First-principles data

- InPt2Y2 [#127]: PBEsol E_form -1.1 eV atom⁻¹
- MgZnAl4Se8 [R3m]: HSE06 E_form -1.0 eV atom⁻¹
- NbHf2Se3Te3 [#156]: rev-vdW-DF2 E_form -0.9 eV atom⁻¹
- MnN2Se2 [#164]: HSE06 (remark: doubtful: it includes the strain energy of another functional's geometry) E_form -0.3 eV atom⁻¹
- Co2RuV [#123]: HSE06 (remark: doubtful: it includes the strain energy of another functional's geometry) E_form 0.2 eV atom⁻¹
- W2Ta3 [#139]: r2SCAN+SOC E_form -0.1 eV atom⁻¹
- Zn2TlRbP2 [#164]: LDA E_form -0.2 eV atom⁻¹
- LiYBaSe3 [#63]: MACE-MPA-0 (machine-learned potential) E_form -1.8 eV atom⁻¹